Simulation summary

RuTi₃ (P4/mmm); RPA@r2SCAN; enthalpy of formation -0.33 eV/atom
AgAu₂InSr₂ (P1); AM05; D(E) averaged from about 0.4 eV below to about 0.4 eV above E_F 0.509 states/eV per atom; ΔH_mix relative to SrAuAg (C2/m) and SrAuIn (C2/m) 10.28 meV per atom